| Compound | Space group | Method | Result |
|---|---|---|---|
| Er4Mg7Ge6 | C2/m, #12 | DFT-r2SCAN | density 5.85 g/cm³; energy above competing phases 47 meV/atom; states at Fermi level 0.39 per eV per atom |
| Ni4VO8 | R3m, #160 | DFT-r2SCAN | density 5.12 g/cm³; energy above competing phases 179 meV/atom; cohesive energy 4.86 eV/atom |